{"compound": "Sn5GaMg4", "space_group": "No. 123", "method": "WC", "remark": "doubtful: it includes the strain energy of another functional's geometry", "E_form [eV/atom]": -0.13}
{"compound": "Co4CN", "space_group": "No. 43", "method": "r2SCAN meta-GGA", "remark": "doubtful", "E_form [eV/atom]": 0.17}